Simulation summary

TiSi [Pnma], Ca migration by the vacancy mechanism, on Si's site, paired with a vacancy of Si, axes b < c < a, rich limits set by the pure elements or spontaneous vacancies, ignoring other compounds
functional: RPBE on r2SCAN geometries
remark: the same calculation in r2SCAN missed its lab check; diffusion in real samples may be far faster
activation energy of diffusion with equilibrium vacancies, Ti-rich: 2.19 eV
activation energy of diffusion with equilibrium vacancies, Si-rich: 3.67 eV

Mo2C [Pbcn], Zn migration by the vacancy mechanism, on Mo's site, paired with a vacancy of Mo, axes a < c < b, rich limits set by the pure elements or spontaneous vacancies, ignoring other compounds
functional: optB86b-vdW on r2SCAN geometries
remark: the same calculation in r2SCAN missed its lab check; diffusion in real samples may be far faster
activation energy of diffusion with equilibrium vacancies, Mo-rich: 5.29 eV
activation energy of diffusion with equilibrium vacancies, C-rich: 5.01 eV

W [Pm$\bar{3}$n, No. 223], vacancy-mediated migration of niobium, replacing tungsten, with a tungsten-site vacancy as its partner
functional: RPBE on r2SCAN geometries
remark: the same calculation in r2SCAN missed its lab check on differences between solutes
diffusion activation energy at the equilibrium vacancy concentration: 6.37 eV
diffusion activation energy at constant vacancy concentration: 2.90 eV

IrSi [Pnma], K migration by the vacancy mechanism, on Si's site, paired with a vacancy of Si, axes b < a < c, rich limits set by the pure elements or spontaneous vacancies, ignoring other compounds
functional: r²SCAN
remark: this method missed its lab check; the whole cell distorts, so it may depend on the cell's size; may not be converged with the cell's size; an upper bound; diffusion in real samples may be far faster
activation energy of diffusion with equilibrium vacancies, Ir-rich: 2.30 eV
activation energy of diffusion with equilibrium vacancies, Si-rich: 3.76 eV

TaC [Fm$\bar{3}$m, No. 225], vacancy-mediated migration of beryllium, C-site species + V_C pair, chemical-potential range cut off by elemental precipitation or spontaneous vacancies, stability against other compounds not imposed
functional: RPBE on r2SCAN geometries
remark: the same calculation in r2SCAN missed its lab check; diffusion in real samples may be far faster
activation energy of diffusion with equilibrium vacancies, Ta-rich: 2.59 eV
activation energy of diffusion with equilibrium vacancies, C-rich: 3.00 eV

NiAl [Pm-3m], Re migration by the vacancy mechanism, on Al's site, paired with a vacancy of Al, rich limits set by the pure elements or spontaneous vacancies, ignoring other compounds
functional: RPBE on r2SCAN geometries
remark: the same calculation in r2SCAN missed its lab check; an upper bound; diffusion in real samples may be far faster
activation energy of diffusion with equilibrium vacancies, Ni-rich: 2.42 eV
activation energy of diffusion with equilibrium vacancies, Al-rich: 3.46 eV

IrO$_2$ [P4$_2$/mnm, No. 136], vacancy-mediated migration of sodium, Ir-site species + V_Ir pair, chemical-potential range cut off by elemental precipitation or spontaneous vacancies, stability against other compounds not imposed
functional: PBEsol on r2SCAN geometries
remark: the same calculation in r2SCAN missed its lab check; a structure wasn't relaxed in its final electronic state; a saddle isn't fully relaxed; diffusion in real samples may be far faster
activation energy of diffusion with equilibrium vacancies, Ir-rich: 6.89 eV
activation energy of diffusion with equilibrium vacancies, O-rich: 4.24 eV

ZrC [Fm$\bar{3}$m, No. 225], vacancy-mediated migration of scandium, Zr-site species + V_Zr pair, chemical-potential range cut off by elemental precipitation or spontaneous vacancies, stability against other compounds not imposed
functional: RPBE on r2SCAN geometries
remark: the same calculation in r2SCAN missed its lab check; a lower path may be missing; diffusion in real samples may be far faster
activation energy of diffusion with equilibrium vacancies, Zr-rich: 10.97 eV
activation energy of diffusion with equilibrium vacancies, C-rich: 10.10 eV

Zr [P6$_3$/mmc, No. 194], vacancy-mediated migration of platinum, replacing zirconium, with a zirconium-site vacancy as its partner
functional: r²SCAN
remark: this method missed its lab check on differences between solutes
diffusion activation energy at the equilibrium vacancy concentration: 3.05 eV
diffusion activation energy at constant vacancy concentration: 0.76 eV

RuAl [Pm$\bar{3}$m, No. 221], vacancy-mediated migration of rhodium, Al-site species + V_Al pair, chemical-potential range cut off by elemental precipitation or spontaneous vacancies, stability against other compounds not imposed
functional: RPBE on r2SCAN geometries
remark: the same calculation in r2SCAN missed its lab check; a lower, disordered structure isn't counted; an upper bound; the vacancy wasn't relaxed in its final electronic state; diffusion in real samples may be far faster
activation energy of diffusion with equilibrium vacancies, Ru-rich: 4.93 eV
activation energy of diffusion with equilibrium vacancies, Al-rich: 6.19 eV

TiSi$_2$ [Cmcm, No. 63], vacancy-mediated migration of lanthanum, Si-site substitution plus Si vacancy, a < c < b cell convention, element-rich limits at the elemental phases or spontaneous vacancy onset, ignoring other compounds
functional: RPBE on r2SCAN geometries
remark: the same calculation in r2SCAN missed its lab check; diffusion in real samples may be far faster
activation energy of diffusion with equilibrium vacancies, Ti-rich: -0.09 eV
activation energy of diffusion with equilibrium vacancies, Si-rich: 0.60 eV

Ti$_3$SiC$_2$ [P6$_3$/mmc, No. 194], vacancy-mediated migration of osmium, replacing silicon, with a silicon-site vacancy as its partner
functional: RPBE on r2SCAN geometries
remark: the same calculation in r2SCAN missed its lab check; diffusion in real samples may be far faster
activation energy of diffusion with equilibrium vacancies, referenced to bulk Si: 2.68 eV

Ta$_2$N [P$\bar{3}$1m, No. 162], vacancy-mediated migration of gallium, Ta-site species + V_Ta pair, chemical-potential range cut off by elemental precipitation or spontaneous vacancies, stability against other compounds not imposed
functional: r²SCAN
remark: this method missed its lab check; diffusion in real samples may be far faster
activation energy of diffusion with equilibrium vacancies, Ta-rich: 5.74 eV
activation energy of diffusion with equilibrium vacancies, N-rich: 4.20 eV

RhSi [Pnma, No. 62], vacancy-mediated migration of manganese, substitutional on the Rh site, paired with a Rh vacancy, b < a < c setting, chemical potentials limited by the elemental phases or spontaneous vacancy formation, competing compounds neglected
functional: RPBE on r2SCAN geometries
remark: the same calculation in r2SCAN missed its lab check; an upper bound; diffusion in real samples may be far faster
activation energy of diffusion with equilibrium vacancies, Rh-rich: 5.17 eV
activation energy of diffusion with equilibrium vacancies, Si-rich: 3.59 eV

ZrSi$_2$ [Cmcm, No. 63], vacancy-mediated migration of niobium, on Zr's site, paired with a Zr vacancy, axes c < a < b, rich limits from the pure elements or spontaneous vacancy formation, competing phases ignored
functional: RPBE on r2SCAN geometries
remark: the same calculation in r2SCAN missed its lab check; diffusion in real samples may be far faster
activation energy of diffusion with equilibrium vacancies, Zr-rich: 7.84 eV
activation energy of diffusion with equilibrium vacancies, Si-rich: 6.19 eV

Nb$_2$N [P$\bar{3}$1m, No. 162], vacancy-mediated migration of hafnium, Nb-site species + V_Nb pair, chemical-potential range cut off by elemental precipitation or spontaneous vacancies, stability against other compounds not imposed
functional: r²SCAN
remark: this method missed its lab check; diffusion in real samples may be far faster
activation energy of diffusion with equilibrium vacancies, Nb-rich: 6.06 eV
activation energy of diffusion with equilibrium vacancies, N-rich: 4.48 eV

NbN [P-6m2], Mn migration by the vacancy mechanism, on Nb's site, paired with a vacancy of Nb, rich limits set by the pure elements or spontaneous vacancies, ignoring other compounds
functional: RPBE on r2SCAN geometries
remark: the same calculation in r2SCAN missed its lab check; diffusion in real samples may be far faster
activation energy of diffusion with equilibrium vacancies, Nb-rich: 5.38 eV
activation energy of diffusion with equilibrium vacancies, N-rich: 3.47 eV

RhAl [Pm$\bar{3}$m, No. 221], vacancy-mediated migration of gold, Al-site species + V_Al pair, chemical-potential range cut off by elemental precipitation or spontaneous vacancies, stability against other compounds not imposed
functional: PBEsol on r2SCAN geometries
remark: the same calculation in r2SCAN missed its lab check; diffusion in real samples may be far faster
activation energy of diffusion with equilibrium vacancies, Rh-rich: 2.84 eV
activation energy of diffusion with equilibrium vacancies, Al-rich: 4.78 eV

NbSi$_2$ [P6$_2$22, No. 180], vacancy-mediated migration of manganese, Nb-site species + V_Nb pair, chemical-potential range cut off by elemental precipitation or spontaneous vacancies, stability against other compounds not imposed
functional: RPBE on r2SCAN geometries
remark: the same calculation in r2SCAN missed its lab check; an upper bound; a lower path may be missing; diffusion in real samples may be far faster
activation energy of diffusion with equilibrium vacancies, Nb-rich: 7.94 eV
activation energy of diffusion with equilibrium vacancies, Si-rich: 6.36 eV

V$_2$N [P$\bar{3}$1m, No. 162], vacancy-mediated migration of tantalum, at a V lattice site with a paired V vacancy, rich limits bounded by the pure elements or by spontaneously forming vacancies, no competing compounds included
functional: PBEsol on r2SCAN geometries
remark: the same calculation in r2SCAN missed its lab check; diffusion in real samples may be far faster
activation energy of diffusion with equilibrium vacancies, V-rich: 5.67 eV
activation energy of diffusion with equilibrium vacancies, N-rich: 3.98 eV

TiTaN$_2$ [I4$_1$/amd, No. 141], vacancy-mediated migration of beryllium, ordered alloy, substitutional on the N site, paired with a N vacancy
functional: r²SCAN
remark: this method missed its lab check; diffusion in real samples may be far faster
diffusion activation energy at the equilibrium vacancy concentration, N$_2$ reference: 4.29 eV

ZrN [Fm$\bar{3}$m, No. 225], vacancy-mediated migration of calcium, Zr-site species + V_Zr pair, chemical-potential range cut off by elemental precipitation or spontaneous vacancies, stability against other compounds not imposed
functional: r²SCAN
remark: this method missed its lab check; diffusion in real samples may be far faster
activation energy of diffusion with equilibrium vacancies, Zr-rich: 6.66 eV
activation energy of diffusion with equilibrium vacancies, N-rich: 4.44 eV

Ta$_2$C [P$\bar{3}$m1, No. 164], vacancy-mediated migration of cadmium, Ta-site species + V_Ta pair, chemical-potential range cut off by elemental precipitation or spontaneous vacancies, stability against other compounds not imposed
functional: optB86b-vdW on r2SCAN geometries
remark: the same calculation in r2SCAN missed its lab check; diffusion in real samples may be far faster
activation energy of diffusion with equilibrium vacancies, Ta-rich: 8.19 eV
activation energy of diffusion with equilibrium vacancies, C-rich: 7.20 eV

Re [P6$_3$/mmc, No. 194], vacancy-mediated migration of beryllium, replacing rhenium, with a rhenium-site vacancy as its partner
functional: RPBE on r2SCAN geometries
remark: the same calculation in r2SCAN missed its lab check on differences between solutes
diffusion activation energy at the equilibrium vacancy concentration: 4.42 eV
diffusion activation energy at constant vacancy concentration: 1.29 eV

ScAl [Pm$\bar{3}$m, No. 221], vacancy-mediated migration of tantalum, Sc-site species + V_Sc pair, chemical-potential range cut off by elemental precipitation or spontaneous vacancies, stability against other compounds not imposed
functional: optB86b-vdW on r2SCAN geometries
remark: the same calculation in r2SCAN missed its lab check; diffusion in real samples may be far faster
activation energy of diffusion with equilibrium vacancies, Sc-rich: 2.75 eV
activation energy of diffusion with equilibrium vacancies, Al-rich: 1.79 eV

RuSi [Pm$\bar{3}$m, No. 221], vacancy-mediated migration of molybdenum, Si-site species + V_Si pair, chemical-potential range cut off by elemental precipitation or spontaneous vacancies, stability against other compounds not imposed
functional: r²SCAN
remark: this method missed its lab check; an upper bound; diffusion in real samples may be far faster
activation energy of diffusion with equilibrium vacancies, Ru-rich: 3.08 eV
activation energy of diffusion with equilibrium vacancies, Si-rich: 3.36 eV

VN [P-6m2], Mn migration by the vacancy mechanism, on N's site, paired with a vacancy of N, rich limits set by the pure elements or spontaneous vacancies, ignoring other compounds
functional: RPBE on r2SCAN geometries
remark: the same calculation in r2SCAN missed its lab check; a lower path may be missing; diffusion in real samples may be far faster
activation energy of diffusion with equilibrium vacancies, V-rich: 3.63 eV
activation energy of diffusion with equilibrium vacancies, N-rich: 5.58 eV

Pd$_2$Si [P$\bar{6}$2m, No. 189], vacancy-mediated migration of chromium, Pd-site species + V_Pd pair, chemical-potential range cut off by elemental precipitation or spontaneous vacancies, stability against other compounds not imposed
functional: RPBE on r2SCAN geometries
remark: the same calculation in r2SCAN missed its lab check; diffusion in real samples may be far faster
activation energy of diffusion with equilibrium vacancies, Pd-rich: 2.37 eV
activation energy of diffusion with equilibrium vacancies, Si-rich: 1.37 eV

Ni3Si [Pm-3m], Sc migration by the vacancy mechanism, starting from Sc on Ni's site and a vacancy of Ni, whose lowest pair has Sc moved to Si's site, rich limits set by the pure elements or spontaneous vacancies, ignoring other compounds
functional: optB86b-vdW on r2SCAN geometries
remark: the same calculation in r2SCAN missed its lab check; an upper bound; diffusion in real samples may be far faster
activation energy of diffusion with equilibrium vacancies, Ni-rich: 2.28 eV
activation energy of diffusion with equilibrium vacancies, Si-rich: 1.68 eV

MoP [P$\bar{6}$m2, No. 187], vacancy-mediated migration of silver, P-site species + V_P pair, chemical-potential range cut off by elemental precipitation or spontaneous vacancies, stability against other compounds not imposed
functional: RPBE on r2SCAN geometries
remark: the same calculation in r2SCAN missed its lab check; diffusion in real samples may be far faster
activation energy of diffusion with equilibrium vacancies, Mo-rich: 3.16 eV
activation energy of diffusion with equilibrium vacancies, P-rich: 4.42 eV

AuAl2 [Fm-3m], Ir migration by the vacancy mechanism, on Al's site, paired with a vacancy of Al, rich limits set by the pure elements or spontaneous vacancies, ignoring other compounds
functional: RPBE on r2SCAN geometries
remark: the same calculation in r2SCAN missed its lab check; diffusion in real samples may be far faster
activation energy of diffusion with equilibrium vacancies, Au-rich: 1.38 eV
activation energy of diffusion with equilibrium vacancies, Al-rich: 2.00 eV

RuTi [Pm$\bar{3}$m, No. 221], vacancy-mediated migration of beryllium, Ti-site species + V_Ti pair, chemical-potential range cut off by elemental precipitation or spontaneous vacancies, stability against other compounds not imposed
functional: PBEsol on r2SCAN geometries
remark: the same calculation in r2SCAN missed its lab check; may not be converged with the cell's size; an upper bound; diffusion in real samples may be far faster
activation energy of diffusion with equilibrium vacancies, Ru-rich: 5.29 eV
activation energy of diffusion with equilibrium vacancies, Ti-rich: 6.80 eV